Simulation summary

Compound, Space group, Case, Functional, Remark, Result
potassium trivanadate (KV₃O₈), "P2₁/m, #11", "barium on the potassium site (Ba_{K}), 1 out of 4", vdW-DF-C09, doubtful: it includes the strain energy of another functional's geometry, substitution energy -3.13 eV
SrCaGe (101̄0) surface, "P6̄2m, #189", 6.9 Å thick film, PBEsol, -, calculated electronic band gap 0.00 eV
LaSnBi₂, "P4/mmm, #123", "neutral bismuth-on-tin antisite (BiSn), periodic cell with 32 atoms", PBEsol, -, DOS near EF (about ±0.4 eV) 0.615 states/eV per atom
Co₂Ni₃Cu₂ (100) surface, "I4mm, #107", 4.9 Å thick film, r2SCAN, -, DOS near EF (about ±0.2 eV) 0.820 states/eV per atom; spin polarisation in the vicinity of the Fermi level -63.23 %; max. atomic spin moment ms 2.102 μ_B
BaPtAuBiSb, P21/m, "(010) surface, 9.6 Å film", r2SCAN, -, work function φ 3.71 eV
Rb₂Cd₂OSe₂, "C2/m, #12", -, HSE06, -, average volume per atom 27.7 Å^3/atom
Nb₃Mo, "Fm3̄m, #225", "manganese on the molybdenum site (MnMo), 1 out of 8", r2SCAN, -, DOS near EF (about ±0.4 eV) 1.046 states/eV per atom
AuCr4GaS8, F-43m, "neutral Cr vacancy, 28-atom cell", HSE12, not the ground state, calculated maximum bandgap in the neighbourhood of the Fermi energy 0.794 eV; calculated HOMO-LUMO gap 0.794 eV; total spin moment ms of the cell 18 μ_B; max. atomic spin moment ms 2.988 μ_B